At the rev-vdW-DF2 level, Al(Me-amd)Cl2 adsorbed on Al/Ni-terminated NiAl(110) (Me-amd: N,N'-dimethylacetamidinate) (remark: this method missed its lab check on binding energies) shows a harmonic-oscillator adsorption free energy at 10 Pa, 200 °C of -0.02 eV and a harmonic-oscillator adsorption free energy at 10 Pa, 300 °C of 0.29 eV.

At the optB88-vdW//rev-vdW-DF2 level, Al(Me-amd)(CH3)2 adsorbed on Al/Cu-terminated η2-CuAl(001) (axes b < c < a) (Me-amd: N,N'-dimethylacetamidinate) (remark: the same calculation in rev-vdW-DF2 missed its lab check on binding energies) shows a harmonic-oscillator adsorption free energy at 10 Pa, 200 °C of -0.43 eV, a harmonic-oscillator adsorption free energy at 10 Pa, 300 °C of -0.08 eV and a harmonic-oscillator adsorption free energy at 10 Pa, 400 °C of 0.27 eV.